Computed values

r2SCAN+rVV10 predicts that GaGeSe (R-3m) has an electron density-of-states effective mass of 0.10 m₀, an effective DOS Nc (T = 300 K) of 8.5e+17 cm^-3, an energy offset of the second conduction band from the first of 1.02 eV, a hole effective mass of 0.26 m₀, a hole DOS mass mdh of 0.53 m₀ and a VB effective density of states at 300 K of 9.6e+18 cm^-3.